First-principles data

Task: estimate the r2SCAN+rVV10 with HSE06 band edges result for cubic SrN2O6(100) contacted by L12 CuAu3(100) (remark: this method failed a lab check: a barrier's change between two metals on one substrate).
Answer: electron barrier 1.14 eV and hole barrier 4.64 eV

Q: What does r2SCAN with HSE06 band edges give for the Si(111)/Mo5Si3 interface, with As segregation (remark: this method failed its lab check)?
A: The electron barrier is 0.58 eV and the hole barrier is 0.54 eV.

Q: What does r2SCAN with HSE06 band edges give for Y3Si5 on InAs(110) (remark: this method failed a lab check: a barrier's change between two contacts on one III–V crystal; this method failed a lab check: a barrier's change between two nitrides or other such compounds on Si or Ge)?
A: The electron barrier is -0.67 eV and the hole barrier is 0.91 eV.

Task: estimate the r2SCAN with HSE06 band edges result for the AlP(001)/ZrIr3 interface (remark: this method failed its lab check).
Answer: electron barrier 0.72 eV and hole barrier 1.53 eV

Task: estimate the r2SCAN+rVV10 with HSE06 band edges result for the interface between Cd(0001) and LiTaO3(10−10).
Answer: electron barrier 0.79 eV

Q: What does r2SCAN+rVV10 with HSE06 band edges give for monoclinic ScNbO4(110) contacted by δ-Ni2Si(001) (remark: this method failed a lab check: a barrier's change between two metals on one substrate)?
A: The electron barrier is 1.25 eV and the hole barrier is 3.89 eV.

Q: What does r2SCAN with HSE06 band edges give for the Si(001)/TiSi2 interface, with Ga segregation (remark: this method failed its lab check)?
A: The electron barrier is 0.49 eV and the hole barrier is 0.63 eV.

Task: estimate the r2SCAN+rVV10 with HSE06 band edges result for orthorhombic RuP2(001) contacted by tetragonal Ta3B2(100) (remark: this method failed a lab check: a barrier's change between two metals on one substrate).
Answer: electron barrier 0.53 eV and hole barrier 0.52 eV